Computed values

monoclinic HfO2 (P21/c), vacancy of Hf, net spin 1 μB at charge -1 and 0 μB at charge -2, in a metastable form at charge -1 by DD-r2SCAN (remark: one charge is never the lowest (negative U)) → mass-weighted structural difference ΔQ = (Σ mi ΔR_i²)^½ between charge states -1 and -2 4.27 amu^½ Å, max. atomic displacement, -1/-2 0.34 angstrom
a-InGaZnO4 (cooling rate 270 K/ps), Ga atom (neighbours O at 1.84, 1.86, 1.87 and 1.97 Å; nearest metal Zn at 2.90 Å; 1.86 Å from the defect) at an O vacancy (charge +1; the missing O was bonded to 2 In, 1 Ga and 1 Zn; nearest metals Ga at 1.9 Å, Zn at 2.0 Å, In at 2.2 Å, In at 2.3 Å and In at 3.7 Å) by LAK on r2SCAN geometries (remark: not checked against measurements; a learned potential made the glass; it may ionize in a larger cell; the isotropic part lacks core polarization; this form is never the stable one in HSE06) → ⁶⁹Ga isotropic hyperfine coupling constant 228 MHz, principal value of A(⁶⁹Ga) with the smallest magnitude 218 MHz, intermediate-magnitude principal value of the ⁶⁹Ga hyperfine tensor 218 MHz, ⁶⁹Ga hyperfine principal value (largest in magnitude) 247 MHz
MoOCl3 adsorbed on Mo(110) by rev-vdW-DF2 (remark: this method missed its lab check; some starts fell apart, so it may be short-lived) → adsorption energy E_ads (negative = bound) -5.36 eV, energy of formation from Mo(s), HCl(g), H2O(g) and H2(g) -5.78 eV
amorphous In-Ga-Zn oxide (In:Ga:Zn = 2:3:1), In atom (bonded to 6 O; 3.99 Å from the defect) at interstitial H (charge -1; as a hydroxyl; nearest metals Ga at 2.3 Å, Ga at 2.4 Å, Ga at 2.5 Å, In at 2.5 Å and In at 2.8 Å) by DFT (r2SCAN) (remark: not checked against measurements; a learned potential made the glass; it may ionize in a larger cell; metals trap two of the electrons, and in HSE06 such forms are almost never as stable as charge +1; without the cell's charged background, about 0.2 eV higher per unit of positive charge; with the core hole its sign may differ) → initial-state ΔBE(In 1s) vs. the In mean in the defect-free film 0.01 eV, initial-state ΔBE(In 1s) vs. the same atom without the defect -0.03 eV
gaseous Cr(CO)2, name: dicarbonylchromium by CCSD(T)//ωB97X-D3(BJ) (remark: not checked against measurements; lacks the spin-orbit correction) → vertical electron affinity (VEA) 0.69 eV
TiSi2 (Fddd), silver dopant on a silicon site by PBEsol on r2SCAN geometries (remark: not checked against measurements) → E_sol(Ag), μ_Ag = E_bulk(Ag), μ_Si = E_bulk(Si) 2.46 eV
non-crystalline Al2O3 with 7.2 surface OH groups per square nanometer, reaction O-H* + Ru(tmm)(CO)3 → O-Ru(CO)3(tmm·H)* (Ru(tmm)(CO)3 = tricarbonyl(trimethylenemethane)ruthenium) at a full inhibitor layer of bis(dimethylamino)dimethylsilane (bound by SiMe2(NMe2)2 + H* → SiC4H12N* + C2H7N; 1.8 per nm²), 1.11 nm² cell, gas at 10 Pa by transition-state theory on r2SCAN+rVV10 (remark: not checked against measurements; an unconfirmed saddle; one patch of a glass that a learned potential made; the slab has a lower form; with estimated vibrations) → log10 of the prefactor of the reaction from the adsorbed state in s⁻¹ at 250 °C 12.0, log10[k(250 °C)/s⁻¹] for the adsorbed precursor state reacting -1.4
HF adsorbed on Ru(0001) precovered with 9.8 O per nm², 1.02 nm² cell by RPBE//rev-vdW-DF2 (remark: the same calculation in rev-vdW-DF2 missed its lab check on clean surfaces) → adsorption energy E_ads (negative = bound) 0.00 eV
As in place of one Si atom 4.5 Å below the Si-terminated IrSi(011) surface, axes b < a < c by RPBE on rescaled rev-vdW-DF2 geometries (remark: the same calculation in rev-vdW-DF2 missed its lab check on pure metals; a whole plane shifted sideways, so it may depend on the slab's size) → formation energy of substitutional As at the Si site relative to AsH3(g) − 3/2 H2(g) and Si(s) 0.61 eV
dissociative electron capture by gaseous RhOI2 to give RhI2 + O⁻ by r2SCAN-D4//ωB97X-D3(BJ) (remark: not checked against measurements; a ground state's spin is unsure) → thermochemical threshold at 0 K 2.67 eV
dissociative electron attachment to gas-phase MoO(NH2) forming NH2⁻ and MoO by ωB97M-V//ωB97X-D3(BJ) (remark: not checked against measurements) → thermochemical threshold at 0 K 3.34 eV
gaseous iPr⁻, singlet, anion of: isopropyl radical by ωB97X-D3(BJ) (remark: more diffuse functions might bind the anion more; the ion is at best metastable) → shortest carbon–hydrogen bond length 1.099 angstrom, largest bond distance r(C–H) 1.129 angstrom, bond distance R(C-C) 1.517 angstrom
an isolated pair of neutral Ca and Fe atoms, lowest electronic state found, spin-unrestricted by scalar-relativistic r2SCAN → ⟨S²⟩ at 0.5 Å 2.01, ⟨S²⟩ at 0.6 Å 0.00, ⟨S²⟩ at 0.7 Å 0.00, ⟨S²⟩ at 0.8 Å 0.00, ⟨S²⟩ at 0.9 Å 0.00, ⟨S²⟩ at 1 Å 0.00
LuPd2Si2 (I4/mmm), (100) top surface, current in that plane and perpendicular to [010], single crystal with fully diffuse surfaces by r2SCAN + a Boltzmann size-effect model (remark: not checked against measurements; its bulk resistivity comes from a calculation that missed its lab check) → thin-film resistivity at 295 K and 5 nm thickness 14.7 micro-ohm cm, thin-film resistivity at 295 K and 10 nm thickness 12.1 micro-ohm cm, thin-film resistivity at 295 K and 20 nm thickness 10.7 micro-ohm cm
gas-phase abstraction Cu(iPr-amd) + OH → Cu(CH3CH(CH3)NC(CH2)NCH(CH3)CH3) + H2O, iPr-amd: N,N'-diisopropylacetamidinate by ωB97M-V//ωB97X-D3(BJ) (remark: this method missed its lab check on transition metals' reaction enthalpies) → enthalpy of reaction at 298 K -85.2 kJ/mol, reaction Gibbs free energy (T = 100 °C, p = 1 bar) -85.3 kJ/mol, reaction Gibbs free energy (T = 200 °C, p = 1 bar) -85.5 kJ/mol, reaction Gibbs free energy (T = 300 °C, p = 1 bar) -85.7 kJ/mol, reaction Gibbs free energy (T = 400 °C, p = 1 bar) -86.0 kJ/mol
the gas-phase dissociation Y(OMe)3 → Y(OMe)2 + OCH3 by ωB97M-V//ωB97X-D3(BJ) (remark: not checked against measurements) → energy required to break the bond at T = 0 K 4.75 eV